According to TPSS, a neutral vacant oxygen site (3-fold site) in orthorhombic NaAgN2O4 (Fdd2) (supercell of 32 atoms) has a net spin magnetisation per cell of 2 μB and a maximum atom-resolved spin moment of 0.728 μB.
At the HSE06 level, a (11-20) slab of hexagonal MgZnIn (P-6m2) (11.6 Å thick layer) (remark: doubtful: it includes the strain energy of another functional's geometry) shows a surface energy γ of 0.57 J m-2.
At the r2SCAN level, a neutral hydrogen interstitial in tetragonal SrIn4Ga3 (P4/mmm) (supercell of 32 atoms) shows a displacement d_max of the most displaced host atom of 0.457 Å.
At the HSE06 level, hexagonal ZrRu35 (P-6m2) shows a density of electronic states g(E) within roughly 0.4 eV on either side of the Fermi level of 0.647 states/eV per atom.
According to r²SCAN+SOC, trigonal Ta3WCr8 (P3m1) has a density of electronic states g(E) within roughly 0.4 eV on either side of the Fermi level of 0.996 states/eV per atom.
According to LDA, a (100) slab of tetragonal RhPd3 (I4/mmm) (5.8 Å thick layer) (remark: doubtful: it includes the strain energy of another functional's geometry) has a surface energy γ of 2.41 J m-2.
At the MACE-MPA-0 (machine-learned potential) level, tetragonal AuAlS2 (P4_2/m) shows an elastic constant C44 of 6.42 GPa, a polycrystalline Poisson's ratio ν (Hill average) of 0.174, a polycrystalline longitudinal sound velocity of 1.954 km/s, an aggregate shear-wave velocity VS of 1.228 km/s and a Debye temperature (elastic) of 132.8 K.
According to HSE06, a neutral vacant aluminum site (next to 1 Al and 11 Ga) in monoclinic Ga8Al3 (C2/m) (supercell of 44 atoms) has a density of electronic states g(E) within roughly 0.4 eV on either side of the Fermi level of 0.334 states/eV per atom.
According to r2SCAN, a (10-10) slab of hexagonal Mg2PdGa3 (P6_3/mmc) (9.0 Å thick layer) has a density of electronic states g(E) within roughly 0.2 eV on either side of the Fermi level of 0.345 states/eV per atom.
At the HSEsol level, a (110) slab of monoclinic TiV5 (C2/m) (14.5 Å thick layer) shows a density of electronic states g(E) within roughly 0.2 eV on either side of the Fermi level of 0.897 states/eV per atom.
According to r2SCAN, a europium dopant on a strontium site in orthorhombic Sr2AgCu3Sb4 (C222) (1-in-6 replacement) (remark: doubtful: it includes the strain energy of another functional's geometry) has a substitutional energy of -0.04 eV.
According to r2SCAN, orthorhombic Y2NiPdAs2 (Pmc2_1) has an atomic volume of 19.1 A^3/atom.
At the HSE06 level, an yttrium dopant on a niobium site in A15 Nb3Au (1-in-24 replacement) shows a density of electronic states g(E) within roughly 0.4 eV on either side of the Fermi level of 0.872 states/eV per atom.
At the r2SCAN level, monoclinic CuSnSbSe3 (P2_1/m) (remark: doubtful: it includes the strain energy of another functional's geometry) shows a formation energy per atom of -0.25 eV atom⁻¹.
According to PET-MAD-S 1.6 (machine-learned potential), tetragonal BaAg2GaSn (P4/nmm) has a bulk modulus K of 53 GPa.
According to rev-vdW-DF2, monoclinic ordered PbSnTe1.25Se0.75 (Cm) has a formation energy per atom of -0.37 eV atom⁻¹.
At the WC level, neutral antisite aluminum on the rhodium sublattice in tetragonal TaRh2Al (I4/mmm) (supercell of 32 atoms) shows a density of electronic states g(E) within roughly 0.4 eV on either side of the Fermi level of 0.550 states/eV per atom.
According to PBEsol, a phosphorus dopant on a carbon site in hexagonal Nb2CN (P6_3/mmc) (1-in-8 replacement) has a substitutional energy of 0.21 eV.
According to PBEsol, a cadmium dopant on a tantalum site in θ-tantalum mononitride (1-in-18 replacement) has a density of electronic states g(E) within roughly 0.4 eV on either side of the Fermi level of 0.193 states/eV per atom.
According to PBEsol, a fluorine dopant on an oxygen site (3-fold site) in orthorhombic Rb2H2SeO2Cl4 (Cmc2_1) (1-in-8 replacement) has a substitutional energy of -0.05 eV.
According to r2SCAN, Cd2HgS2Te (I-4m2) has a formation energy per atom of -0.51 eV atom⁻¹.
At the HSEsol+SOC level, the (11-20) surface of BaCaAg2Zn2 (P-3m1) (7.0 Å film) shows a density of electronic states g(E) within roughly 0.2 eV on either side of the Fermi level of 0.529 states/eV per atom.
According to HSE03+SOC, the (110) surface of WMoAl2 (P4mm) (6.8 Å film) has a density of electronic states g(E) within roughly 0.2 eV on either side of the Fermi level of 0.558 states/eV per atom.
According to TM, a germanium dopant on a nickel site in Cu3Au-type MnNi3 (1-in-24 replacement) (remark: doubtful) has a net spin magnetisation per cell of 39.69 μB.